Simulation summary

α-Ge by PBE => shear modulus (Hill average) 43.18 GPa, Young's modulus (Hill average) 104.2 GPa, elastic constant C11 102.3 GPa, elastic constant C12 37.44 GPa, elastic constant C44 52.28 GPa, Poisson's ratio (Hill average) 0.206; vs measured: shear modulus 56.4 GPa (treated as isotropic solid), Young's modulus 130 GPa, C11 128.9 GPa (single crystal, 298 K), C12 48 GPa (diamond), C44 67.1 GPa (single crystal, 298 K), Poisson's ratio 0.28
PtNiGe in Pm, +0.8% biaxial strain in the (010) plane by PBE => volume 14 Å³/atom
ordered Co2Si0.25Ge0.75 in P-6m2, at 2.5 GPa by r2SCAN => lattice constant a 3.917 Å, lattice constant c 9.805 Å, density 9.143 g/cm³, mean distance to the nearest neighbour 2.314 Å, shortest distance from Ge to its first shell of neighbours 2.262 Å, longest distance from Ge to its first shell of neighbours 2.603 Å
Ga3PAs2 in Imm2 by PET-MAD-S 1.6 (machine-learned potential) => shear modulus (Hill average) 42.79 GPa, Young's modulus (Hill average) 105.8 GPa
alpha-Si3N4 in P31c, +0.5% biaxial strain in the (0001) plane by GFN1-xTB (tight binding) => mean electron effective mass 0.83 m_e; vs measured: Si3N4 (amorphous): electron mass 0.5 m_e (film, approximate value)
Ba2NF in P-3m1 by PW91 => calculated smallest direct gap 1.657 eV
LiPd in P-6m2, -1.5% biaxial strain in the (10-10) plane by PBEsol (remark: without LO-TO splitting) => highest zone-center phonon frequency 439 cm-1
PrAu2Al2 in P4/nmm, +1.5% biaxial strain in the (110) plane by PBEsol => spin polarisation near the Fermi level 71.64 %, largest spin moment on one atom 2.050 μB, mean in-plane stress, positive in tension 1.437 GPa
Rb2PtC2 in P-3m1 by GW (G0W0@PBE) => calculated smallest direct gap 1.561 eV
CsCaH3 in Pm-3m, +1% biaxial strain in the (111) plane by LDA (remark: without LO-TO splitting) => highest zone-center phonon frequency 1086 cm-1
anti-CdI2-type W2C, +1.6% biaxial strain in the (0001) plane by PBEsol (remark: without LO-TO splitting) => highest zone-center phonon frequency 639 cm-1
MoCo3Ge4 in R3 by WC => calculated band gap 0.0 eV
Au2PbSnO4 in P-3m1 by WC => density of states within about 0.2 eV of the Fermi level 0.352 states/eV per atom
HfSSe, nanosheet by r2SCAN => ionization energy 6.1 eV
CoPtNi in Imm2, +2% biaxial strain in the (001) plane by PBE => calculated band gap 0.0 eV
YSc2N3 in C2/m, +0.5% biaxial strain in the (100) plane by PBE => longest distance from Sc to its first shell of neighbours 2.338 Å, strain normal to the (100) plane -0.213 %
TaNbO5 in Pm, -1% biaxial strain in the (001) plane by PET-MAD-S 1.6 (machine-learned potential) => energy relative to the unstrained cell 3.442 meV/atom, mean in-plane stress, positive in tension -3.829 GPa
Cd3Mg3SeTe5 in Cm by PBE0@PBE => calculated smallest direct gap 2.669 eV
V2Sn2S7Se in Cm, no spin by vdW-DF-cx => volume 22 Å³/atom
Rb2PtH6 in Fm-3m by r2SCAN => Poisson's ratio (Hill average) 0.294, longitudinal speed of sound in a polycrystal 2.565 km/s, transverse speed of sound in a polycrystal 1.386 km/s, elastic Debye temperature 178.8 K
rock-salt HgS in Fm-3m by r2SCAN => bulk modulus 77 GPa; vs measured: HgS (phase not stated): bulk modulus 68.6 GPa
WTaNbC3 in P3m1 by PBE => volume 11 Å³/atom
SrPbTi2O6 in P4/mmm by PBE (remark: doubtful) => mean electron effective mass 0.65 m_e
WSiC2 in P63mc, -1.5% uniaxial strain along [0001] by PBEsol => density of states within about 0.2 eV of the Fermi level 0.475 states/eV per atom